Computed values

Q: What does N12 give for YAlCO (R$\bar{3}$m)?
A: The mean electron effective mass is 0.37 m_e.

Task: estimate the HSEsol result for a neutral hafnium vacancy in CaHf$_{2}$Ni$_{9}$ (R$\bar{3}$m) (36-atom supercell).
Answer: density of states within about 0.4 eV of the Fermi level 0.379 states/eV per atom, spin polarisation near the Fermi level -19.15 %, net spin moment of the cell 9.245 μB and largest spin moment on one atom 0.862 μB